First-principles data

1. Ag2ZrCl6 (R-3): DFT-LDA (remark: doubtful) hole eff. mass (directional harmonic avg.) 1.758 m₀
2. hexagonal Zr3Mo3Ge2Si (P-62m), at the lattice parameters of Zr3Ru3Ge2Si: r2SCAN+rVV10 average DOS within approximately ±0.2 eV of the Fermi level 0.983 states/eV per atom